{"compound": "the gas-phase silylation Ni(CH2CHCH2)Cp + SiH4 → Ni(CH2CHCH2)(SiH3) + CpH", "method": "ωB97M-V//ωB97X-D3(BJ)", "Eckart tunneling correction factor for the highest transition state at 100 °C": 1, "Eckart tunneling correction factor for the highest transition state at 200 °C": 1, "Eckart tunneling correction factor for the highest transition state at 300 °C": 1, "Eckart tunneling correction factor for the highest transition state at 400 °C": 1}
{"compound": "the gas-phase silylation CuCl + SiHCl3 → Cu(SiCl3) + HCl", "method": "ωB97M-V//ωB97X-D3(BJ)", "Eckart tunneling correction factor for the highest transition state at 100 °C": 1, "Eckart tunneling correction factor for the highest transition state at 200 °C": 1, "Eckart tunneling correction factor for the highest transition state at 300 °C": 1, "Eckart tunneling correction factor for the highest transition state at 400 °C": 1}
{"compound": "gas-phase reaction WCl5 + SiH(OSiH3)3 → W(Si(OSiH3)3)Cl4 + HCl", "system": "second reactant: a molecular model of a hydride; surface modeled: silica", "method": "ωB97M-V//ωB97X-D3(BJ)", "remark": "another of the model's groups binds in the highest saddle, which may lie too low", "Eckart tunneling correction factor for the highest transition state at 100 °C": 1, "Eckart tunneling correction factor for the highest transition state at 200 °C": 1, "Eckart tunneling correction factor for the highest transition state at 300 °C": 1, "Eckart tunneling correction factor for the highest transition state at 400 °C": 1}
{"compound": "ligand redistribution RhCl(CO)2(g) + AlH3(g) → RhH(CO)2(g) + AlH2Cl(g)", "method": "ωB97M-V//ωB97X-D3(BJ)", "Eckart tunneling correction factor for the highest transition state at 100 °C": 1, "Eckart tunneling correction factor for the highest transition state at 200 °C": 1, "Eckart tunneling correction factor for the highest transition state at 300 °C": 1, "Eckart tunneling correction factor for the highest transition state at 400 °C": 1}
{"compound": "gas-phase reaction Si(CH3)2(N(CH3)2)2 + Si(OCH3)(OSiH3)3 → Si(CH3)2(N(CH3)2)(OSi(OSiH3)3) + N(CH3)3", "system": "second reactant: a molecular model of a methoxy group; surface modeled: silica", "method": "ωB97M-V//ωB97X-D3(BJ)", "Eckart tunneling correction factor for the highest transition state at 100 °C": 1.3, "Eckart tunneling correction factor for the highest transition state at 200 °C": 1.2, "Eckart tunneling correction factor for the highest transition state at 300 °C": 1.1, "Eckart tunneling correction factor for the highest transition state at 400 °C": 1.1}
{"compound": "gas-phase reaction WF6 + SiH(OSiH3)3 → W(Si(OSiH3)3)F5 + HF", "system": "second reactant: a molecular model of a hydride; surface modeled: silica", "method": "ωB97M-V//ωB97X-D3(BJ)", "Eckart tunneling correction factor for the highest transition state at 100 °C": 2.1, "Eckart tunneling correction factor for the highest transition state at 200 °C": 1.6, "Eckart tunneling correction factor for the highest transition state at 300 °C": 1.4, "Eckart tunneling correction factor for the highest transition state at 400 °C": 1.2}
{"compound": "the gas-phase reaction Si(CH3)3(N(CH3)2) + SiH3NHSiH3 → Si(CH3)3(N(SiH3)2) + HN(CH3)2", "system": "second reactant: a molecular model of an imide bridge; surface modeled: silicon nitride", "method": "ωB97M-V//ωB97X-D3(BJ)", "Eckart tunneling correction factor for the highest transition state at 100 °C": 1, "Eckart tunneling correction factor for the highest transition state at 200 °C": 1, "Eckart tunneling correction factor for the highest transition state at 300 °C": 1, "Eckart tunneling correction factor for the highest transition state at 400 °C": 1}
{"compound": "gas-phase reaction MoH2Cp2 + cyclo[OSiH2OSiH2] → MoH(OSiH2OSiH3)Cp2", "system": "second reactant: a molecular model of a siloxane ring of two Si; surface modeled: silica", "method": "ωB97M-V//ωB97X-D3(BJ)", "Eckart tunneling correction factor for the highest transition state at 100 °C": 1.1, "Eckart tunneling correction factor for the highest transition state at 200 °C": 1, "Eckart tunneling correction factor for the highest transition state at 300 °C": 1, "Eckart tunneling correction factor for the highest transition state at 400 °C": 1}
{"compound": "oxidative addition Co(CO)2(NO)(g) + CH4(g) → CoH(CH3)(CO)2(NO)(g)", "method": "ωB97M-V//ωB97X-D3(BJ)", "remark": "spin-contaminated", "Eckart tunneling correction factor for the highest transition state at 100 °C": 1, "Eckart tunneling correction factor for the highest transition state at 200 °C": 1, "Eckart tunneling correction factor for the highest transition state at 300 °C": 1, "Eckart tunneling correction factor for the highest transition state at 400 °C": 1}
{"compound": "ligand redistribution TiI4(g) + SiCl4(g) → TiClI3(g) + SiCl3I(g)", "method": "ωB97M-V//ωB97X-D3(BJ)", "Eckart tunneling correction factor for the highest transition state at 100 °C": 1, "Eckart tunneling correction factor for the highest transition state at 200 °C": 1, "Eckart tunneling correction factor for the highest transition state at 300 °C": 1, "Eckart tunneling correction factor for the highest transition state at 400 °C": 1}
{"compound": "ligand redistribution Co(CH2CHCH2)(CO)3(g) + AlH3(g) → CoH(CO)3(g) + AlH2(CH2CHCH2)(g)", "method": "ωB97M-V//ωB97X-D3(BJ)", "Eckart tunneling correction factor for the highest transition state at 100 °C": 1, "Eckart tunneling correction factor for the highest transition state at 200 °C": 1, "Eckart tunneling correction factor for the highest transition state at 300 °C": 1, "Eckart tunneling correction factor for the highest transition state at 400 °C": 1}
{"compound": "the gas-phase ligand exchange VCl4 + Al(CH3)3 → V(CH3)Cl3 + Al(CH3)2Cl", "method": "ωB97M-V//ωB97X-D3(BJ)", "Eckart tunneling correction factor for the highest transition state at 100 °C": 1, "Eckart tunneling correction factor for the highest transition state at 200 °C": 1, "Eckart tunneling correction factor for the highest transition state at 300 °C": 1, "Eckart tunneling correction factor for the highest transition state at 400 °C": 1}